compound & symmetry & method & remark & result \\
\hline
AuSiP & R3m & G0W0@HSE06 & - & lowest direct HSE06+G0W0 bandgap 1.90 eV; G0W0 offset of the lowest direct gap above the band gap (HSE06 starting point) 0.34 eV \\
BiCo2O6 & P-31m & DFT (r2SCAN) & - & ρ 7.43 g/cm^3; ΔE vs. competing phases 15 meV atom⁻¹; cohesive energy 4.30 eV per atom; Fermi-level density of states 0.56 per eV per atom \\
Sr$_2$MgTeO$_6$ & C2/m & diffusion Monte Carlo on cohesion (with LDA's fixed nodes, against r²SCAN+rVV10) & - & change in cohesive energy on going from DFT to diffusion QMC -0.38 eV per atom \\
U2V2O11 & P21/c & DFT (r2SCAN) & - & shear modulus 21 GPa; modulus of elasticity 55 GPa \\
CaBeO$_2$ & I-42d & G0W0@r²SCAN, before the exciton & - & calculated fundamental gap from G0W0 without electron–hole interaction 7.72 eV \\
Nb$_2$RuB$_2$ & P4/mnc & DFT (r2SCAN) & - & ρ 8.64 g/cm^3; ΔE vs. competing phases 32 meV atom⁻¹; cohesive energy 6.98 eV per atom; Fermi-level density of states 0.54 per eV per atom \\
Pr$_2$SnSi$_2$Se$_8$ & Cc & derived from G0W0@HSE06 & 4f levels left out & G0W0 correction to the HSE06 band gap 0.63 eV \\
Sm$_2$Ru$_3$Ge$_5$ & Ibam & r²SCAN+rVV10 & 4f moments left out & magnetic moment 0.00 Bohr magnetons per atom \\